DFT results

NiSi(010) (clean surface, Pnma indexing, b = shortest axis), surface Ni atom (bonded to 4 Si, and to 2 Si of the adsorbate; 0.2 Å above the adsorbate-free surface's top heavy atom) beside reacted Si2H6 (split into H4Si2 (on Ni) and 2 × H (on Si)), adsorbate coverage of 0.89 per nm² by PBEsol ΔSCF on r2SCAN+rVV10 geometries (remark: its lab check passed, but had no case like this; the thin slab distorts; the surface is metastable, as it has a lower form; its calibration, in a metal, may not carry over; other products may be lower) → core-level Ni 2p3/2 binding energy (from the Fermi level, calibrated to one measured line) 853.56 eV